DFT results

Calculations on LaMg4Cu2 (space group No. 65) with DFT (r2SCAN) yield an unscreened free-electron (Drude) plasma energy of 5.44 eV, a minimum unscreened plasma energy over polarizations of 4.66 eV, a lowest volume plasmon energy Ep of 11.20 eV, a Q_LSP (−ε′/ε″) at 633 nm of 0.91, an αs (opaque sample) of 26 % and a luminous transmittance T_lum for a 10 nm thin film of 31 %.
With DFT (r2SCAN), we obtain for ScCu2Zn (space group P63/mmc) an unscreened free-electron (Drude) plasma energy of 5.09 eV, a minimum unscreened plasma energy over polarizations of 4.16 eV, a lowest volume plasmon energy Ep of 13.05 eV, a Q_LSP (−ε′/ε″) at 633 nm of 0.09, an αs (opaque sample) of 39 % and a luminous transmittance T_lum for a 10 nm thin film of 38 %.
Calculations on Sc2HfIr9 (space group No. 123) with DFT (r2SCAN) yield an unscreened free-electron (Drude) plasma energy of 5.86 eV, a minimum unscreened plasma energy over polarizations of 5.66 eV, a lowest volume plasmon energy Ep of 13.32 eV, a Q_LSP (−ε′/ε″) at 633 nm of 0.22, an αs (opaque sample) of 34 % and a luminous transmittance T_lum for a 10 nm thin film of 19 %.
Calculations on Ho4Ni2InGe4 (space group C2/m) with DFT (r2SCAN) yield an unscreened free-electron (Drude) plasma energy of 2.56 eV, a minimum unscreened plasma energy over polarizations of 2.15 eV, a lowest volume plasmon energy Ep of 15.40 eV, an αs (opaque sample) of 49 %, a luminous transmittance T_lum for a 10 nm thin film of 23 % and a width of the photon-energy range with hyperbolic dispersion of 0.00 eV.
Calculations on Bi2In2Se5 (space group No. 164) with r²SCAN+rVV10 yield an unscreened free-electron (Drude) plasma energy of 1.52 eV, a minimum unscreened plasma energy over polarizations of 0.99 eV, a lowest volume plasmon energy Ep of 15.47 eV, an αs (opaque sample) of 53 %, a luminous transmittance T_lum for a 10 nm thin film of 21 % and a width of the photon-energy range with hyperbolic dispersion of 0.00 eV.
With DFT (r2SCAN), we obtain for Sr2Pd3AsP2 (space group No. 71) an unscreened free-electron (Drude) plasma energy of 3.07 eV, a minimum unscreened plasma energy over polarizations of 2.05 eV, a lowest volume plasmon energy Ep of 14.33 eV, an αs (opaque sample) of 54 %, a luminous transmittance T_lum for a 10 nm thin film of 44 % and a width of the photon-energy range with hyperbolic dispersion of 0.00 eV.
Calculations on TmBi (space group Fm-3m) with r²SCAN+rVV10 yield an unscreened free-electron (Drude) plasma energy of 2.35 eV, a lowest volume plasmon energy Ep of 13.20 eV, an αs (opaque sample) of 58 %, a luminous transmittance T_lum for a 10 nm thin film of 31 % and a ⟨ε2^inter⟩ (800–2500 nm) of 8.5.
With DFT (r2SCAN), we obtain for ScZr2Ir (space group No. 71) an unscreened free-electron (Drude) plasma energy of 4.33 eV, a minimum unscreened plasma energy over polarizations of 3.38 eV, a lowest volume plasmon energy Ep of 15.09 eV, an αs (opaque sample) of 41 %, a luminous transmittance T_lum for a 10 nm thin film of 20 % and a width of the photon-energy range with hyperbolic dispersion of 0.00 eV.
Calculations on Sc6Cu5Ga (space group No. 65) with DFT (r2SCAN) yield an unscreened free-electron (Drude) plasma energy of 3.90 eV, a minimum unscreened plasma energy over polarizations of 3.82 eV, a lowest volume plasmon energy Ep of 13.23 eV, a Q_LSP (−ε′/ε″) at 633 nm of 0.08, an αs (opaque sample) of 44 % and a luminous transmittance T_lum for a 10 nm thin film of 45 %.
With DFT (r2SCAN), we obtain for Ti8Ge2C3N3 (space group No. 164) an unscreened free-electron (Drude) plasma energy of 3.20 eV, a minimum unscreened plasma energy over polarizations of 1.95 eV, a lowest volume plasmon energy Ep of 16.13 eV, a Q_LSP (−ε′/ε″) at 633 nm of 0.24, an αs (opaque sample) of 41 % and a luminous transmittance T_lum for a 10 nm thin film of 25 %.
With DFT (r2SCAN), we obtain for La2NSe (space group R3m) an unscreened free-electron (Drude) plasma energy of 1.72 eV, a minimum unscreened plasma energy over polarizations of 1.30 eV, a lowest volume plasmon energy Ep of 0.53 eV, an onset of interband transitions of 0.81 eV, a transparency window width above the plasmon energy of 0.28 eV and an αs (opaque sample) of 71 %.
Calculations on TbPd2Si (space group No. 62) with DFT (r2SCAN) yield an unscreened free-electron (Drude) plasma energy of 2.42 eV, a minimum unscreened plasma energy over polarizations of 1.87 eV, a lowest volume plasmon energy Ep of 15.06 eV, an αs (opaque sample) of 46 %, a luminous transmittance T_lum for a 10 nm thin film of 24 % and a width of the photon-energy range with hyperbolic dispersion of 0.00 eV.